According to TASK on r²SCAN+rVV10 geometries, a wurtzite Al0.67Sc0.33N(0001) film sandwiched between two Mo(110) electrodes under short-circuit boundary conditions (8 cation planes thick, ordered alloy with zigzag chains of the rarer cation, bcc Mo strained to fit the film, abrupt single-domain model, with 1/3 N removed and 1/3 O added for each outermost cation at its top interface, polarized away from the top interface) (remark: not checked against measurements) has a shift of the top interface's electron barrier from the stoichiometric interface's of -0.01 eV.